Computed values

* low quartz (silica), C–Ge defect pair (CO–GeSi), charge 0, spin 1, about C1 symmetry, nucleus: O with 2 Si at 1.61 to 1.62 Å, 2.78 Å from the atom with the most spin: PBEsol on HSE06 geometries isotropic ¹⁷O hyperfine coupling a -1.23 MHz, axial ¹⁷O hyperfine coupling b (A∥ = a + 2b) -2.70 MHz, quadrupole coupling eQVzz/h of ¹⁷O -4.86 MHz, net spin on the atom (in its Voronoi cell) 0.038 electrons
* m-hafnium oxide, In incorporated on the Hf sublattice (InHf), charge 0, spin 1/2, about C1 symmetry, nucleus: O with 2 Hf at 2.07 to 2.11 Å, 1 O at 2.33 Å and 1 In at 2.49 Å, with the most spin: DD-PBE0 on HSE06 geometries (remark: a lower, rearranged state exists) isotropic ¹⁷O hyperfine coupling a -45.3 MHz, axial ¹⁷O hyperfine coupling b (A∥ = a + 2b) -96.8 MHz, quadrupole coupling eQVzz/h of ¹⁷O -11.6 MHz, net spin on the atom (in its Voronoi cell) 0.622 electrons